Computed values

Compound, Space group, Case, Functional, Computed energy gap [eV]
monoclinic TcSrO3(100) surface, C2/m, t_film = 12.2 Å, HISS, 2.17
rhombohedral ReSc6O12, R-3, -, DFT-HSE06, 1.59
tetragonal Cu4Ag3(100) surface, I4/mmm, t_film = 4.2 Å, DFT-HSE06, 0.00
orthorhombic ordered Cd0.5Zn0.5S, Pna21, -, DFT-HSE06, 2.66
tetragonal Au4PtSc5(101) surface, P4/mmm, t_film = 6.6 Å, DFT-HSE06, 0.00
tetragonal Ni4PdSc5(110) surface, P4/mmm, t_film = 8.9 Å, DFT-r2SCAN, 0.00
monoclinic MoV5(010) surface, C2/m, t_film = 8.5 Å, r²SCAN+rVV10, 0.00
Sn2SO3, R-3m, -, MN15, 4.70